Simulation summary

Crystal & Symmetry & Case & Method & Remark & Isotropic ⁹¹Zr hyperfine coupling a [MHz] \\
\hline
monoclinic ZrO₂ & P2₁/c & V(O)–Mg(Zr) pair, charge +1, spin 1/2, on the O site with 3 Zr at a mean 2.09 Å, about C1 symmetry, nucleus: Zr with 7 O at 2.04 to 2.28 Å, 4.64 Å from the atom with the most spin & r2SCAN on HSE06 geometries & this charge is never the stable one; the isotropic part is numerically unsure by about 3 MHz; the isotropic part lacks core polarization; in a test radical the isotropic part was over 25% off the all-electron value & -3.16 \\